Simulation summary

According to r2SCAN+rVV10, KTlNpCl$_{6}$ (P-31c, #163) has a magnetic moment per atom of 0.3 μB per atom.
According to r²SCAN, Na2LaCeSn2 (P-6m2) has a magnetic moment per atom of 0.0 μB per atom.
At the r²SCAN level, Fr$_{3}$Ir$_{2}$O$_{6}$ (R-3, #148) shows a magnetic moment per atom of 0.0 μB per atom.
According to r2SCAN+rVV10, Li2Cu2UTe4 (C2/m) has a magnetic moment per atom of 0.0 μB per atom.
At the r2SCAN+rVV10 level, FrYbCdTe$_{3}$ (Cmcm, #63) shows a magnetic moment per atom of 0.0 μB per atom.
At the r²SCAN level, Sc$_{2}$TiNi$_{4}$Ge$_{4}$ (Immm, #71) shows a magnetic moment per atom of 0.0 μB per atom.
At the r2SCAN+U level, CaLaFeO$_{4}$ (I4mm, #107) shows a magnetic moment per atom of 0.0 μB per atom.
According to r²SCAN, Ca$_{2}$CoIr$_{3}$Ge$_{4}$ (P-4m2, #115) has a magnetic moment per atom of 0.0 μB per atom.
According to r²SCAN, Ce$_{2}$Tc$_{2}$Si$_{2}$C (C2/m, #12) has a magnetic moment per atom of 0.0 μB per atom.
At the r²SCAN level, SrY$_{7}$ (Fm-3m, #225) shows a magnetic moment per atom of 0.0 μB per atom.
At the r²SCAN level, Li$_{4}$Ce$_{3}$Ge$_{4}$ (Immm, #71) shows a magnetic moment per atom of 0.0 μB per atom.
At the r2SCAN+rVV10 level, TlCe$_{2}$Se$_{6}$ (Immm, #71) shows a magnetic moment per atom of 0.1 μB per atom.
At the r²SCAN level, Ba2Eu2ZnPtO8 (Pnma) shows a magnetic moment per atom of 0.9 μB per atom.
According to r2SCAN+U, SnV$_{5}$(PO$_{4}$)$_{6}$ (P1, #1) has a magnetic moment per atom of 0.1 μB per atom.
At the r²SCAN level, Nb$_{14}$FeIr (P4/mmm, #123) shows a magnetic moment per atom of 0.1 μB per atom.
According to r2SCAN+rVV10, Th$_{2}$PaPuSe$_{4}$ (P2/m, #10) has a magnetic moment per atom of 0.0 μB per atom.
According to r2SCAN+rVV10, YNpBr$_{6}$ (C2, #5) has a magnetic moment per atom of 0.5 μB per atom.
At the r²SCAN level, Ni$_{3}$RhZn (P2$_{1}$/m, #11) shows a magnetic moment per atom of 0.5 μB per atom.
At the r2SCAN+U level, CsMgTiF$_{6}$ (Imma, #74) shows a magnetic moment per atom of 0.1 μB per atom.
According to r²SCAN, VCr$_{4}$Ga (C2/m, #12) has a magnetic moment per atom of 0.0 μB per atom.
At the r²SCAN level, YMgZr$_{2}$Ir$_{4}$ (R-3m, #166) shows a magnetic moment per atom of 0.1 μB per atom.
At the r2SCAN+rVV10 level, Cs$_{3}$Ag$_{2}$NpBr$_{9}$ (P-3m1, #164) shows a magnetic moment per atom of 0.0 μB per atom.
According to r²SCAN, Fe$_{2}$ZrGe (Fm-3m, #225) has a magnetic moment per atom of 0.0 μB per atom.
According to r2SCAN+rVV10, BiNpBr$_{6}$ (C2/m, #12) has a magnetic moment per atom of 0.5 μB per atom.